When I4/mmm WSi2(110) on top of F-43m ZnSe(110) is calculated with r2SCAN+rVV10 (remark: this method failed a lab check: work of separation), the work of separation per unit area is 1.08 J/m^2.
We ran r2SCAN+rVV10 on P41212 MgAs4(101) on top of P63mc BeO(10-10) and found that its work of separation per unit area is 0.701 J/m^2, its closest atomic contact across the interface is 1.99 Å and its interface dipole Δ is 0.123 eV.